Computed values

| Compound | System | Functional | Remark | Result |
|---|---|---|---|---|
| gas-phase reaction IrCp(vtms)(CO) → IrCp(vtms) + CO | vtms: vinyltrimethylsilane | a collision-limit estimate on r2SCAN-D4//PBE0-D3(BJ) | not checked against measurements | log10 of an upper bound on the high-pressure rate constant in s⁻¹ at 200 °C -9.5; log10 of an upper bound on the high-pressure rate constant in s⁻¹ at 300 °C -4.8; log10 of an upper bound on the high-pressure rate constant in s⁻¹ at 400 °C -1.4 |
| gas-phase reaction Zr(NMe2)2(OiPr)2 → Zr(NMe2)2(OiPr) + OiPr | - | a collision-limit estimate on ωB97M-V//PBE0-D3(BJ) | not checked against measurements | log10 of an upper bound on the high-pressure rate constant in s⁻¹ at 200 °C -34.1; log10 of an upper bound on the high-pressure rate constant in s⁻¹ at 300 °C -24.6; log10 of an upper bound on the high-pressure rate constant in s⁻¹ at 400 °C -18.0 |
| gas-phase reaction Pt(CO)3(PMe3) → Pt(CO)2(PMe3) + CO | - | a collision-limit estimate on ωB97M(2)//PBE0-D3(BJ) | not checked against measurements | log10 of an upper bound on the high-pressure rate constant in s⁻¹ at 200 °C 10.8; log10 of an upper bound on the high-pressure rate constant in s⁻¹ at 300 °C 12.1; log10 of an upper bound on the high-pressure rate constant in s⁻¹ at 400 °C 13.1 |
| gas-phase reaction Ta(OH) → Ta + OH | - | a collision-limit estimate on CCSD(T)//PBE0-D3(BJ) | not checked against measurements; spin-orbit coupling is treated only roughly; a large T1 diagnostic; the program warned about an electronic state | log10 of an upper bound on the high-pressure rate constant in s⁻¹ at 200 °C -33.9; log10 of an upper bound on the high-pressure rate constant in s⁻¹ at 300 °C -25.2; log10 of an upper bound on the high-pressure rate constant in s⁻¹ at 400 °C -19.1 |
| gas-phase reaction LuI3 → LuI2 + I | - | a collision-limit estimate on CCSD(T)//PBE0-D3(BJ) | not checked against measurements | log10 of an upper bound on the high-pressure rate constant in s⁻¹ at 200 °C -23.2; log10 of an upper bound on the high-pressure rate constant in s⁻¹ at 300 °C -16.2; log10 of an upper bound on the high-pressure rate constant in s⁻¹ at 400 °C -11.2 |
| the gas-phase reaction BMe3(NMe3) → BMe3 + NMe3 | - | a collision-limit estimate on ωB97M-V//PBE0-D3(BJ) | not checked against measurements; at the collision or kT/h limit | log10 of an upper bound on the high-pressure rate constant in s⁻¹ at 300 °C 13.1 |
| the gas-phase reaction Mo(MeCp)(CO)2(NO) → Mo(MeCp)(CO)2 + NO | - | a collision-limit estimate on ωB97M(2)//PBE0-D3(BJ) | not checked against measurements; a ground state's spin is unsure | log10 of an upper bound on the high-pressure rate constant in s⁻¹ at 200 °C -20.6; log10 of an upper bound on the high-pressure rate constant in s⁻¹ at 300 °C -13.7; log10 of an upper bound on the high-pressure rate constant in s⁻¹ at 400 °C -8.8 |
| gas-phase reaction Mo(CO)5(PF3) → Mo(CO)4(PF3) + CO | - | a collision-limit estimate on CCSD(T)//PBE0-D3(BJ) | not checked against measurements | log10 of an upper bound on the high-pressure rate constant in s⁻¹ at 200 °C -0.5; log10 of an upper bound on the high-pressure rate constant in s⁻¹ at 300 °C 2.6; log10 of an upper bound on the high-pressure rate constant in s⁻¹ at 400 °C 4.8 |
| gas-phase reaction W(CO)5(PF3) → W(CO)5 + PF3 | - | a collision-limit estimate on ωB97M(2)//PBE0-D3(BJ) | not checked against measurements | log10 of an upper bound on the high-pressure rate constant in s⁻¹ at 200 °C -3.3; log10 of an upper bound on the high-pressure rate constant in s⁻¹ at 300 °C 0.4; log10 of an upper bound on the high-pressure rate constant in s⁻¹ at 400 °C 3.0 |
| gas-phase reaction HfF → Hf + F | - | a collision-limit estimate on ωB97M(2)//PBE0-D3(BJ) | not checked against measurements; spin-orbit coupling is treated only roughly | log10 of an upper bound on the high-pressure rate constant in s⁻¹ at 200 °C -56.6; log10 of an upper bound on the high-pressure rate constant in s⁻¹ at 300 °C -44.0; log10 of an upper bound on the high-pressure rate constant in s⁻¹ at 400 °C -35.2 |
| gas-phase reaction ScCl3(PH3) → ScCl3 + PH3 | - | a collision-limit estimate on PBE0-D3(BJ) | not checked against measurements | log10 of an upper bound on the high-pressure rate constant in s⁻¹ at 200 °C 6.9; log10 of an upper bound on the high-pressure rate constant in s⁻¹ at 300 °C 8.6; log10 of an upper bound on the high-pressure rate constant in s⁻¹ at 400 °C 9.9 |
| gas-phase reaction [La(NEtMe)3]2 → 2 La(NEtMe)3 | - | a collision-limit estimate on PBE0-D3(BJ) | not checked against measurements | log10 of an upper bound on the high-pressure rate constant in s⁻¹ at 200 °C -2.1; log10 of an upper bound on the high-pressure rate constant in s⁻¹ at 300 °C 1.8; log10 of an upper bound on the high-pressure rate constant in s⁻¹ at 400 °C 4.6 |
| the gas-phase reaction InMe2(CH2tBu) → InMe2 + CH2tBu | - | a collision-limit estimate on ωB97M(2)//PBE0-D3(BJ) | not checked against measurements | log10 of an upper bound on the high-pressure rate constant in s⁻¹ at 200 °C -8.9; log10 of an upper bound on the high-pressure rate constant in s⁻¹ at 300 °C -3.9; log10 of an upper bound on the high-pressure rate constant in s⁻¹ at 400 °C -0.3 |
| gas-phase reaction ZnCl(OSiMe3) → ZnCl + OSiMe3 | - | a collision-limit estimate on PBE0-D3(BJ) | not checked against measurements | log10 of an upper bound on the high-pressure rate constant in s⁻¹ at 200 °C -26.3; log10 of an upper bound on the high-pressure rate constant in s⁻¹ at 300 °C -18.5; log10 of an upper bound on the high-pressure rate constant in s⁻¹ at 400 °C -13.0 |
| the gas-phase reaction BiH2(OiPr) → BiH2 + OiPr | - | a collision-limit estimate on PBE0-D3(BJ) | not checked against measurements | log10 of an upper bound on the high-pressure rate constant in s⁻¹ at 200 °C -6.1; log10 of an upper bound on the high-pressure rate constant in s⁻¹ at 300 °C -1.9; log10 of an upper bound on the high-pressure rate constant in s⁻¹ at 400 °C 1.1 |
| gas-phase reaction SnMe3(hmds) → SnMe3 + hmds | hmds: bis(trimethylsilyl)amido | a collision-limit estimate on PBE0-D3(BJ) | not checked against measurements | log10 of an upper bound on the high-pressure rate constant in s⁻¹ at 200 °C -15.8; log10 of an upper bound on the high-pressure rate constant in s⁻¹ at 300 °C -9.4; log10 of an upper bound on the high-pressure rate constant in s⁻¹ at 400 °C -4.9 |
| gas-phase reaction [GaCl2(OMe)]2 → 2 GaCl2(OMe) | - | a collision-limit estimate on CCSD(T)//PBE0-D3(BJ) | not checked against measurements | log10 of an upper bound on the high-pressure rate constant in s⁻¹ at 200 °C -5.0; log10 of an upper bound on the high-pressure rate constant in s⁻¹ at 300 °C -0.6; log10 of an upper bound on the high-pressure rate constant in s⁻¹ at 400 °C 2.5 |
| the gas-phase reaction CH2I2 → CH2I + I | - | a collision-limit estimate on PBE0-D3(BJ) | not checked against measurements | log10 of an upper bound on the high-pressure rate constant in s⁻¹ at 200 °C -5.8; log10 of an upper bound on the high-pressure rate constant in s⁻¹ at 300 °C -1.9; log10 of an upper bound on the high-pressure rate constant in s⁻¹ at 400 °C 0.9 |
| gas-phase reaction SeH(hmds) → SeH + hmds | hmds: bis(trimethylsilyl)amido | a collision-limit estimate on r2SCAN-D4//PBE0-D3(BJ) | not checked against measurements | log10 of an upper bound on the high-pressure rate constant in s⁻¹ at 200 °C -6.8; log10 of an upper bound on the high-pressure rate constant in s⁻¹ at 300 °C -2.4; log10 of an upper bound on the high-pressure rate constant in s⁻¹ at 400 °C 0.7 |
| the gas-phase reaction Ru(dmp)2 → Ru(dmp) + dmp | dmp: 3-dimethylaminopropyl | a collision-limit estimate on ωB97M(2)//PBE0-D3(BJ) | not checked against measurements; far from the other functionals; a ground state's spin is unsure | log10 of an upper bound on the high-pressure rate constant in s⁻¹ at 200 °C -22.8; log10 of an upper bound on the high-pressure rate constant in s⁻¹ at 300 °C -14.8; log10 of an upper bound on the high-pressure rate constant in s⁻¹ at 400 °C -9.3 |
| gas-phase reaction AlH3(AsH3) → AlH3 + AsH3 | - | a collision-limit estimate on PBE0-D3(BJ) | not checked against measurements | log10 of an upper bound on the high-pressure rate constant in s⁻¹ at 200 °C 10.2; log10 of an upper bound on the high-pressure rate constant in s⁻¹ at 300 °C 11.2; log10 of an upper bound on the high-pressure rate constant in s⁻¹ at 400 °C 11.9 |
| gas-phase reaction SeMe(iBu) → SeMe + iBu | - | a collision-limit estimate on PBE0-D3(BJ) | not checked against measurements | log10 of an upper bound on the high-pressure rate constant in s⁻¹ at 200 °C -8.9; log10 of an upper bound on the high-pressure rate constant in s⁻¹ at 300 °C -4.0; log10 of an upper bound on the high-pressure rate constant in s⁻¹ at 400 °C -0.6 |
| the gas-phase reaction GeMe3F → GeMe3 + F | - | a collision-limit estimate on r2SCAN-D4//PBE0-D3(BJ) | not checked against measurements | log10 of an upper bound on the high-pressure rate constant in s⁻¹ at 200 °C -43.8; log10 of an upper bound on the high-pressure rate constant in s⁻¹ at 300 °C -33.1; log10 of an upper bound on the high-pressure rate constant in s⁻¹ at 400 °C -25.6 |
| the gas-phase reaction VO(NEtMe)3 → VO(NEtMe)2 + NEtMe | - | a collision-limit estimate on ωB97M-V//PBE0-D3(BJ) | not checked against measurements; unsure, as CCSD(T) disagrees | log10 of an upper bound on the high-pressure rate constant in s⁻¹ at 200 °C -7.9; log10 of an upper bound on the high-pressure rate constant in s⁻¹ at 300 °C -2.8; log10 of an upper bound on the high-pressure rate constant in s⁻¹ at 400 °C 0.8 |
| the gas-phase reaction [AlH2(OiPr)]2 → 2 AlH2(OiPr) | - | a collision-limit estimate on CCSD(T)//PBE0-D3(BJ) | not checked against measurements | log10 of an upper bound on the high-pressure rate constant in s⁻¹ at 200 °C -7.4; log10 of an upper bound on the high-pressure rate constant in s⁻¹ at 300 °C -2.5; log10 of an upper bound on the high-pressure rate constant in s⁻¹ at 400 °C 0.9 |
| gas-phase reaction ReO3(OMe) → ReO3 + OMe | - | a collision-limit estimate on ωB97M(2)//PBE0-D3(BJ) | not checked against measurements | log10 of an upper bound on the high-pressure rate constant in s⁻¹ at 200 °C -25.8; log10 of an upper bound on the high-pressure rate constant in s⁻¹ at 300 °C -18.1; log10 of an upper bound on the high-pressure rate constant in s⁻¹ at 400 °C -12.6 |
| gas-phase reaction [AlCl2(OH)]2 → 2 AlCl2(OH) | - | a collision-limit estimate on r2SCAN-D4//PBE0-D3(BJ) | not checked against measurements | log10 of an upper bound on the high-pressure rate constant in s⁻¹ at 200 °C -9.1; log10 of an upper bound on the high-pressure rate constant in s⁻¹ at 300 °C -4.0; log10 of an upper bound on the high-pressure rate constant in s⁻¹ at 400 °C -0.4 |
| gas-phase reaction HfCp(OEt)3 → HfCp(OEt)2 + OEt | - | a collision-limit estimate on PBE0-D3(BJ) | not checked against measurements | log10 of an upper bound on the high-pressure rate constant in s⁻¹ at 200 °C -28.9; log10 of an upper bound on the high-pressure rate constant in s⁻¹ at 300 °C -20.3; log10 of an upper bound on the high-pressure rate constant in s⁻¹ at 400 °C -14.2 |
| gas-phase reaction W(CF3)Cl5 → WCl5 + CF3 | - | a collision-limit estimate on CCSD(T)//PBE0-D3(BJ) | not checked against measurements; spin-orbit coupling is treated only roughly | log10 of an upper bound on the high-pressure rate constant in s⁻¹ at 200 °C 9.6; log10 of an upper bound on the high-pressure rate constant in s⁻¹ at 300 °C 11.3; log10 of an upper bound on the high-pressure rate constant in s⁻¹ at 400 °C 12.4 |
| gas-phase reaction BHBr2 → BBr2 + H | - | a collision-limit estimate on ωB97M(2)//PBE0-D3(BJ) | not checked against measurements | log10 of an upper bound on the high-pressure rate constant in s⁻¹ at 200 °C -31.3; log10 of an upper bound on the high-pressure rate constant in s⁻¹ at 300 °C -22.9; log10 of an upper bound on the high-pressure rate constant in s⁻¹ at 400 °C -17.0 |
| gas-phase reaction TaO(OiPr)3 → TaO(OiPr)2 + OiPr | - | a collision-limit estimate on ωB97M(2)//PBE0-D3(BJ) | not checked against measurements | log10 of an upper bound on the high-pressure rate constant in s⁻¹ at 200 °C -33.4; log10 of an upper bound on the high-pressure rate constant in s⁻¹ at 300 °C -23.8; log10 of an upper bound on the high-pressure rate constant in s⁻¹ at 400 °C -17.1 |
| the gas-phase reaction SeCl → Se + Cl | - | a collision-limit estimate on r2SCAN-D4//PBE0-D3(BJ) | not checked against measurements | log10 of an upper bound on the high-pressure rate constant in s⁻¹ at 200 °C -15.5; log10 of an upper bound on the high-pressure rate constant in s⁻¹ at 300 °C -10.2; log10 of an upper bound on the high-pressure rate constant in s⁻¹ at 400 °C -6.5 |